With DFT (r2SCAN), we obtain for Sr2Ge2Se5 (space group P21/c) a magnetization M of 0.00 μB/atom. With DFT (r2SCAN), we obtain for Pr₂BiVO₈ (space group No. 119) (remark: 4f moments left out) a magnetization M of 0.00 μB/atom. With DFT (r2SCAN), we obtain for La₂Pd₅Zn₅ (space group No. 47) a magnetization M of 0.00 μB/atom. Calculations on Ba5Ta4O15 (space group P-3m1) with hybrid DFT (HSE06) yield a magnetization M of 0.00 μB/atom. Calculations on CsDyS2 (space group P63/mmc) with r2SCAN+rVV10 (remark: 4f moments left out) yield a magnetization M of 0.00 μB/atom. Calculations on BaNdCo₂O₅ (space group No. 47) with DFT (r2SCAN) (remark: 4f moments left out; the magnetic order is undecided) yield a magnetization M of 0.10 μB/atom. Calculations on Ho3TaO7 (space group C2221) with hybrid DFT (HSE06) (remark: 4f moments left out) yield a magnetization M of 0.00 μB/atom. With DFT (r2SCAN), we obtain for LuRh4B4 (space group P42/nmc) a magnetization M of 0.00 μB/atom. Calculations on rock-salt YBi (space group Fm-3m) with DFT (PBEsol) yield a magnetization M of 0.00 μB/atom. With DFT (r2SCAN), we obtain for NaCa₈SmTi₁₀Si₁₀O₅₀ (space group No. 1) (remark: 4f moments left out) a magnetization M of 0.00 μB/atom. Calculations on CaV₃O₆ (space group No. 137) with DFT (r2SCAN) yield a magnetization M of 0.50 μB/atom. Calculations on LiMn₂I₆ (space group No. 162) with r2SCAN+rVV10 yield a magnetization M of 1.00 μB/atom. Calculations on CsCl-type YRh with DFT (LDA) yield a magnetization M of 0.00 μB/atom. With DFT (r2SCAN), we obtain for Th3Pd5-type Er₃Si₅ (remark: 4f moments left out) a magnetization M of 0.00 μB/atom. Calculations on ordered GeTe₀.₇₅Se₀.₂₅ (space group No. 13) with r2SCAN+rVV10 yield a magnetization M of 0.00 μB/atom. With DFT (r2SCAN), we obtain for ScRh2Cd (space group Fm-3m) a magnetization M of 0.00 μB/atom.